Computed values

- Ag2In2STe3 in C2, As substituting for S, 1 in 4: DFT-PBEsol ΔE_sub 1.27 eV
- Sn₂Si₂CGe₃ in Cmm2, #35: DFT-PBEsol cell length a 7.848 Å, b lattice parameter 15.61 Å, c lattice constant 5.553 Å
- GdSnO in P4/nmm, Cl substituting for O, 1 in 8: HISS (remark: doubtful) net spin magnetisation per cell 56.07 μB
- PbAt₂ in Cmc2₁, #36: DFT-HSE06 theoretical VBM–CBM gap 2.14 eV
- Ti₃Nb₂CN₄ in C2/m, #12, Hf-for-Ti substitution (Hf_Ti) (next to 2 C and 4 N), 11.1% Hf: DFT-r2SCAN density of electronic states g(E) within roughly 0.4 eV on either side of the Fermi level 0.381 states/eV per atom
- Fe₇GaN₂ in Fm3̄m, #225, O-for-N substitution (O_N), 1 in 8: PBEsol+DMFT maximum long-time d-shell magnetic moment in the paramagnetic phase 2.575 μB, largest instantaneous d-shell magnetic moment 2.804 μB
- Ta3Ni4 in I4/mmm, (100) surface, 4.7 Å film: r2SCAN+rVV10 density of electronic states g(E) within roughly 0.2 eV on either side of the Fermi level 1.101 states/eV per atom
- NaCl-type InTe, Zr-for-In substitution (Zr_In), 1 in 16: DFT-r2SCAN density of electronic states g(E) within roughly 0.4 eV on either side of the Fermi level 0.429 states/eV per atom
- Cu₈Ge in I4/mmm, #139, (100) surface plane, 15.3 Å film: DFT-HSE06 work function φ 4.20 eV
- V₂Pt₉Zn in P4/mmm, #123, neutral Pt-site vacancy (v_Pt) (site 1 of 4), 48-atom cell, from the pure elements: MACE-MPA-0 (machine-learned potential) formation energy E_f 1.49 eV
- zincblende GaN in F4̄3m, #216, Cd-for-Ga substitution (Cd_Ga), 1 in 16: DFT (LDA) theoretical largest eigenvalue gap in the neighborhood of the Fermi level 1.631 eV, theoretical E_LUMO − E_HOMO 0.000 eV [measured: undoped GaN (zincblende, F-43m): band gap = 3.3 eV (0 K, direct)]
- Zr2GaC in R3m, (11-20) surface, 4.9 Å film: DFT-r2SCAN density of electronic states g(E) within roughly 0.2 eV on either side of the Fermi level 0.709 states/eV per atom